Calculated properties

Q: What does r²SCAN+rVV10 give for LaYAs2 [R-3m]?
A: The imaginary part of the dielectric constant due to interband transitions at 0.5 eV is 0.75, the imaginary part of the dielectric constant due to interband transitions at 0.75 eV is 7.8, the imaginary part of the dielectric constant due to interband transitions at 1 eV is 10, the imaginary part of the dielectric constant due to interband transitions at 1.25 eV is 9.9, the imaginary part of the dielectric constant due to interband transitions at 1.5 eV is 10 and the imaginary part of the dielectric constant due to interband transitions at 2 eV is 9.2.

Task: estimate the r2SCAN result for V3Ni [Pm-3n].
Answer: C11 394 GPa, C12 107 GPa and C44 84.9 GPa